Simulation summary

Mn-doped, O-deficient tetragonal HfO2 (P42/nmc) with Mn on 3.12% of cation sites and compensating vacancies on 1.56% of O sites, 0 GPa, Hf31MnO63 quasirandom supercell, single configuration by r2SCAN+rVV10 (remark: this method missed its lab check; the cell is held, and may deform if free; linear only in small fields; functionals disagree widely) => mean static k value at fixed strain 82.0, smallest principal component of the clamped static dielectric tensor 18.8, intermediate principal value of the clamped static dielectric tensor 81.3, largest principal static εr at constant strain 145.8
lead-doped TiO2 anatase (1 Pb in place of titanium and 1 vacant oxygen site in 12 formula units), space group P1, lowest-energy configuration sampled, fully relaxed at zero pressure, a ≤ b in the parent anatase frame, single domain, strain held fixed, 0 K by r2SCAN+rVV10 with PBEsol's Born charges and ε∞ (remark: this method missed its lab check; the anatase cell is partly reconstructed) => directionally averaged static relative permittivity εr 35.6, a-axis static dielectric constant 36.1, zero-frequency dielectric constant for E ∥ b 44.1, static permittivity εc 26.7
HfO2:Ce (Pca2₁, Ce on 6.25% of cation sites), (001) layer biaxially strained by -3%, one Hf30Ce2O64 quasirandom cell, no configurational averaging by PBEsol (remark: not checked against measurements) => mean static k value at fixed strain 21.5, out-of-plane static dielectric constant at fixed strain 23.0, one third of the trace of the optical dielectric tensor 5.34, εa at fixed strain (static, long axis) 19.0, static relative permittivity εr along the b axis at constant strain 22.6, static dielectric constant parallel to the polarization axis c at constant strain 23.0
P21/c HfO2 with 6.25% of the cations replaced by Al and 6.25% by Ta, coherent with the (001) plane of the polar phase at +2% biaxial strain, in its own most stable orientation, one SQS supercell (Hf28Al2Ta2O64) by r2SCAN+rVV10 (remark: not checked against measurements) => mean static k value at fixed strain 18.0, static permittivity normal to the film at fixed strain, with its long axis in the film's plane and its twofold axis in the film's plane 20.4, one third of the trace of the optical dielectric tensor 4.56, smallest principal component of the clamped static dielectric tensor 15.1, intermediate principal value of the clamped static dielectric tensor 18.5, largest principal static εr at constant strain 20.5
Sb-substituted m-phase ZrO2 (P21/c) with a Sb cation fraction of 18.8% and a compensating O-vacancy fraction of 4.69%, 0 GPa, Zr26Sb6O61 quasirandom supercell, single configuration by PBEsol => mean static k value at fixed strain 23.9, smallest principal component of the clamped static dielectric tensor 20.3, intermediate principal value of the clamped static dielectric tensor 24.2, largest principal static εr at constant strain 27.1
tetragonal (P42/nmc) ZrO2 with Y on 3.12% of the cation sites and Nb on 3.12% of the cation sites, stress-free, one quasi-random Zr30YNbO64 cell by r2SCAN+rVV10 (remark: this method missed its lab check) => mean static k value at fixed strain 48.0, smallest principal component of the clamped static dielectric tensor 18.9, intermediate principal value of the clamped static dielectric tensor 60.6, largest principal static εr at constant strain 64.7
silicon-doped tetragonal-phase HfO2 (P42/nmc), doping level 6.25% of cation sites, coherent with the (111) plane of the polar phase at +2% biaxial strain, in its own most stable orientation, one SQS supercell (Hf30Si2O64) by LDA (remark: the same calculation in r2SCAN+rVV10 missed its lab check; the tetragonal cell is distorted, and is tetragonal only on average) => mean static k value at fixed strain 27.4, strain-clamped static relative permittivity normal to the film, c axis at about 55° to the normal 25.6, smallest principal component of the clamped static dielectric tensor 21.2, intermediate principal value of the clamped static dielectric tensor 28.3, largest principal static εr at constant strain 32.7
Yb-substituted m-phase HfO2 (P21/c) with an Yb cation fraction of 12.5% and a compensating O-vacancy fraction of 3.12%, 0 GPa, Hf28Yb4O62 quasirandom supercell, single configuration by PBEsol => mean static k value at fixed strain 17.4, smallest principal component of the clamped static dielectric tensor 14.8, intermediate principal value of the clamped static dielectric tensor 17.8, largest principal static εr at constant strain 19.5
Gd-substituted m-phase ZrO2 (P21/c) with a Gd cation fraction of 6.25% and a compensating O-vacancy fraction of 1.56%, coherent with the (001) plane of the polar phase at +3% biaxial strain, in its own most stable orientation, one SQS supercell (Zr30Gd2O63) by r2SCAN+rVV10 (remark: not checked against measurements) => mean static k value at fixed strain 19.9, static permittivity normal to the film at fixed strain, with its long axis in the film's plane and its twofold axis in the film's plane 21.6, one third of the trace of the optical dielectric tensor 4.78, smallest principal component of the clamped static dielectric tensor 17.2, intermediate principal value of the clamped static dielectric tensor 20.8, largest principal static εr at constant strain 21.7
Sr-substituted m-phase Hf0.5Zr0.5O2 (P21/c) with a Sr cation fraction of 3.12% and a compensating O-vacancy fraction of 1.56%, coherent with the (111) plane of the polar phase at +1% biaxial strain, in its own most stable orientation, one SQS supercell (Zr16Hf15SrO63) by r2SCAN (remark: not checked against measurements) => mean static k value at fixed strain 20.2, out-of-plane static permittivity at fixed strain, long axis about 55° and twofold axis about 55° from the film normal, with the normal inside the obtuse monoclinic angle 21.9, one third of the trace of the optical dielectric tensor 4.82, smallest principal component of the clamped static dielectric tensor 17.5, intermediate principal value of the clamped static dielectric tensor 21.0, largest principal static εr at constant strain 22.2
polar orthorhombic (Pca21) Hf0.5Zr0.5O2, (111) film at -3% biaxial strain, one quasi-random Hf16Zr16O64 cell by PBEsol (remark: not checked against measurements) => mean static k value at fixed strain 22.8, out-of-plane static dielectric constant at fixed strain 24.7, one third of the trace of the optical dielectric tensor 5.35, εa at fixed strain (static, long axis) 19.7, static relative permittivity εr along the b axis at constant strain 24.3, static dielectric constant parallel to the polarization axis c at constant strain 24.4
Ba-doped, O-deficient tetragonal HfO2 (P42/nmc) with Ba on 3.12% of cation sites and compensating vacancies on 1.56% of O sites, coherent with the (001) plane of the polar phase at 0% biaxial strain, in its own most stable orientation, one SQS supercell (Hf31BaO63) by LDA (remark: the same calculation in r2SCAN+rVV10 missed its lab check; the tetragonal cell is distorted, and is tetragonal only on average) => mean static k value at fixed strain 30.8, ε⊥ at constant strain (4-fold axis in-plane) 32.5, smallest principal component of the clamped static dielectric tensor 24.3, intermediate principal value of the clamped static dielectric tensor 32.2, largest principal static εr at constant strain 35.9
lanthanum–cerium co-doped tetragonal ZrO2 (P42/nmc), on 12.5% and 6.25% of cation sites respectively, with 3.12% of O sites vacant as compensation, 0 GPa, Zr26La4Ce2O62 quasirandom supercell, single configuration by HSE06 (remark: the same calculation in r2SCAN+rVV10 missed its lab check; the tetragonal cell is distorted, and is tetragonal only on average) => mean static k value at fixed strain 41.0, smallest principal component of the clamped static dielectric tensor 27.0, intermediate principal value of the clamped static dielectric tensor 33.4, largest principal static εr at constant strain 62.6
polar Pca2₁ phase of ZrO2 with 3.12 cat.% Sc and 3.12 cat.% Ta, 0 GPa, Zr30ScTaO64 quasirandom supercell, single configuration by LDA => mean static k value at fixed strain 24.7, εa at fixed strain (static, long axis) 21.4, static relative permittivity εr along the b axis at constant strain 26.9, static dielectric constant parallel to the polarization axis c at constant strain 25.6
La-doped polar orthorhombic (Pca2_1) Hf0.5Zr0.5O2 with La on 6.25% of cation sites, compensating vacancies on 1.56% and uncompensated vacancies on 3.12% of the O sites, 0 GPa, Hf15Zr15La2O61 quasirandom supercell, single configuration by r2SCAN (remark: not checked against measurements) => mean static k value at fixed strain 24.9, one third of the trace of the optical dielectric tensor 5.51, εa at fixed strain (static, long axis) 21.9, static relative permittivity εr along the b axis at constant strain 26.4, static dielectric constant parallel to the polarization axis c at constant strain 26.3
monoclinic (P21/c) HfO2 with Sn on 25% of the cation sites, stress-free, one quasi-random Hf24Sn8O64 cell by HSE06 => mean static k value at fixed strain 18.2, smallest principal component of the clamped static dielectric tensor 14.1, intermediate principal value of the clamped static dielectric tensor 18.2, largest principal static εr at constant strain 22.3
monoclinic (P21/c) Hf0.5Zr0.5O2 with Ba on 3.12% of the cation sites and compensating vacancies on 1.56% of the O sites, clamped to the polar phase's (111) plane at +3% biaxial strain, in its own lowest orientation, one quasi-random Zr16Hf15BaO63 cell by r2SCAN+rVV10 (remark: not checked against measurements) => mean static k value at fixed strain 20.1, out-of-plane static permittivity at fixed strain, long axis about 55° and twofold axis about 55° from the film normal, with the normal inside the obtuse monoclinic angle 20.7, one third of the trace of the optical dielectric tensor 4.83, smallest principal component of the clamped static dielectric tensor 16.6, intermediate principal value of the clamped static dielectric tensor 21.1, largest principal static εr at constant strain 22.6
polar Pca2₁ phase of HfO2 with 6.25 cat.% Al and compensating vacancies on 1.56% of O sites, (001) layer biaxially strained by +1%, one Hf30Al2O63 quasirandom cell, no configurational averaging by PBEsol (remark: not checked against measurements) => mean static k value at fixed strain 24.6, out-of-plane static dielectric constant at fixed strain 26.5, one third of the trace of the optical dielectric tensor 5.02, εa at fixed strain (static, long axis) 20.6, static relative permittivity εr along the b axis at constant strain 26.8, static dielectric constant parallel to the polarization axis c at constant strain 26.5
polar orthorhombic (Pca21) ZrO2 with Sr on 6.25% of the cation sites and compensating vacancies on 3.12% of the O sites, (001) film at 0% biaxial strain, one quasi-random Zr30Sr2O62 cell by PBEsol (remark: not checked against measurements) => mean static k value at fixed strain 26.8, out-of-plane static dielectric constant at fixed strain 29.6, one third of the trace of the optical dielectric tensor 5.36, εa at fixed strain (static, long axis) 23.4, static relative permittivity εr along the b axis at constant strain 27.5, static dielectric constant parallel to the polarization axis c at constant strain 29.6
tetragonal (P42/nmc) HfO2 with Gd on 6.25% of the cation sites and Ta on 6.25% of the cation sites, stress-free, one quasi-random Hf28Gd2Ta2O64 cell by r2SCAN+rVV10 (remark: this method missed its lab check; the tetragonal cell is distorted, and is tetragonal only on average; functionals disagree widely) => mean static k value at fixed strain 42.7, smallest principal component of the clamped static dielectric tensor 20.2, intermediate principal value of the clamped static dielectric tensor 49.1, largest principal static εr at constant strain 59.0
rutile TiO2 supercell (8 formula units) with 1 Si substituting for Ti, (110) film clamped to the lattice of SnO2, space group P1, the ideal rutile cell's axes a ≤ b, single domain at 0 K and fixed strain by LDA (remark: the same calculation in r2SCAN+rVV10 missed its lab check; for one orientation of the dopants; the cell is polar, so this may be a frozen ferroelectric's response; undoped rutile TiO2 comes out much too soft) => directionally averaged static relative permittivity εr 41.5, static k value in the film thickness direction 34.8, a-axis static dielectric constant 40.4, zero-frequency dielectric constant for E ∥ b 38.5, static permittivity εc 45.6
Sc-doped SrTiO3 perovskite with 1 Sc on Ti sites and 1 interstitial hydrogen per 4 f.u., lowest-energy configuration found, zero stress, space group P1, pseudocubic axes a ≤ b ≤ c, single-domain response at 0 K and constant strain by PBEsol (remark: the same calculation in r2SCAN+rVV10 missed its lab check; a very soft mode makes the permittivity uncertain along one axis; functionals disagree over twofold along one direction; the cell is polar, so this may be a frozen ferroelectric's response; omits the quantum motion that keeps real SrTiO3 non-polar) => directionally averaged static relative permittivity εr 150, a-axis static dielectric constant 68.1, zero-frequency dielectric constant for E ∥ b 346, static permittivity εc 35.7
cerium-doped tetragonal-phase Hf0.5Zr0.5O2 (P42/nmc), doping level 12.5% of cation sites, coherent with the (001) plane of the polar phase at -2% biaxial strain, in its own most stable orientation, one SQS supercell (Hf14Zr14Ce4O64) by r2SCAN (remark: the same calculation in r2SCAN+rVV10 missed its lab check; the tetragonal cell is distorted, and is tetragonal only on average) => mean static k value at fixed strain 33.2, total (electronic + ionic) out-of-plane dielectric constant at fixed strain, with the fourfold axis normal to the film 20.7, smallest principal component of the clamped static dielectric tensor 20.7, intermediate principal value of the clamped static dielectric tensor 34.0, largest principal static εr at constant strain 45.0
rutile-structured TiO2 with Ti-site co-substitution of 1 Nd and 1 Ta per 8-f.u. supercell, lowest-energy configuration found, relaxed to zero stress, space group P1, ideal rutile axes with a ≤ b, single domain at 0 K and constant strain by PBEsol (remark: the same calculation in r2SCAN+rVV10 missed its lab check; functionals give different forms of the rutile cell; functionals disagree over twofold along one direction; the cell is polar, so this may be a frozen ferroelectric's response; undoped rutile TiO2 comes out much too soft) => directionally averaged static relative permittivity εr 37.2, a-axis static dielectric constant 31.7, zero-frequency dielectric constant for E ∥ b 31.0, static permittivity εc 48.8
Al-doped, O-deficient tetragonal HfO2 (P42/nmc) with Al on 12.5% of cation sites and compensating vacancies on 3.12% of O sites, coherent with the (001) plane of the polar phase at 0% biaxial strain, in its own most stable orientation, one SQS supercell (Hf28Al4O62) by r2SCAN+rVV10 (remark: this method missed its lab check; the tetragonal cell is distorted, and is tetragonal only on average; functionals disagree widely) => mean static k value at fixed strain 24.6, ε⊥ at constant strain (4-fold axis in-plane) 25.3, smallest principal component of the clamped static dielectric tensor 18.1, intermediate principal value of the clamped static dielectric tensor 24.5, largest principal static εr at constant strain 31.3
tetragonal (P42/nmc) Hf0.5Zr0.5O2 with La on 3.12% of the cation sites, Gd on 3.12% of the cation sites and compensating vacancies on 1.56% of the O sites, stress-free, one quasi-random Hf15Zr15LaGdO63 cell by r2SCAN (remark: the same calculation in r2SCAN+rVV10 missed its lab check; the tetragonal cell is distorted, and is tetragonal only on average; the cell is held, and may deform if free; linear only in small fields) => mean static k value at fixed strain 43.8, smallest principal component of the clamped static dielectric tensor 21.6, intermediate principal value of the clamped static dielectric tensor 44.4, largest principal static εr at constant strain 65.5
polar orthorhombic (Pca21) HfO2 with Gd on 12.5% of the cation sites and Nb on 12.5% of the cation sites, stress-free, one quasi-random Hf24Gd4Nb4O64 cell by PBEsol => mean static k value at fixed strain 25.7, εa at fixed strain (static, long axis) 22.4, static relative permittivity εr along the b axis at constant strain 28.6, static dielectric constant parallel to the polarization axis c at constant strain 26.1
ZrO2, tetragonal, S.G. P42/nmc, film constrained in plane to the (011) net of the polar phase, biaxially strained by -3%, in its own energetically favored orientation by LDA (remark: the same calculation in r2SCAN+rVV10 missed its lab check) => mean static k value at fixed strain 34.0, strain-clamped static relative permittivity normal to the film, c axis at about 45° to the normal 36.5, smallest principal component of the clamped static dielectric tensor 19.5, intermediate principal value of the clamped static dielectric tensor 38.0, largest principal static εr at constant strain 44.5
Hf0.5Zr0.5O2:Sn (Pca2₁, Sn on 6.25% of cation sites), (001) layer biaxially strained by -2%, one Hf15Zr15Sn2O64 quasirandom cell, no configurational averaging by r2SCAN (remark: not checked against measurements) => mean static k value at fixed strain 21.7, out-of-plane static dielectric constant at fixed strain 23.6, one third of the trace of the optical dielectric tensor 4.87, εa at fixed strain (static, long axis) 18.9, static relative permittivity εr along the b axis at constant strain 22.5, static dielectric constant parallel to the polarization axis c at constant strain 23.6
Ga-substituted m-phase Hf0.5Zr0.5O2 (P21/c) with a Ga cation fraction of 12.5% and a compensating O-vacancy fraction of 3.12%, 0 GPa, Hf14Zr14Ga4O62 quasirandom supercell, single configuration by r2SCAN+rVV10 => mean static k value at fixed strain 17.8, smallest principal component of the clamped static dielectric tensor 15.6, intermediate principal value of the clamped static dielectric tensor 18.1, largest principal static εr at constant strain 19.8
tetragonal (P42/nmc) Hf0.5Zr0.5O2 with Si on 3.12% of the cation sites, stress-free, one quasi-random Zr16Hf15SiO64 cell by LDA (remark: the same calculation in r2SCAN+rVV10 missed its lab check; functionals disagree widely) => mean static k value at fixed strain 37.4, smallest principal component of the clamped static dielectric tensor 22.7, intermediate principal value of the clamped static dielectric tensor 43.4, largest principal static εr at constant strain 46.2
monoclinic HfO2 (P21/c) with uncompensated O vacancies on 1.56% of O sites, constrained to polar-phase (001) (ε_biaxial = 0%), own most stable orientation, Hf32O63 per cell by r2SCAN+rVV10 (remark: not checked against measurements) => mean static k value at fixed strain 17.4, static permittivity normal to the film at fixed strain, with its long axis along the film's normal and its twofold axis in the film's plane 14.5, one third of the trace of the optical dielectric tensor 4.76, smallest principal component of the clamped static dielectric tensor 14.2, intermediate principal value of the clamped static dielectric tensor 18.5, largest principal static εr at constant strain 19.5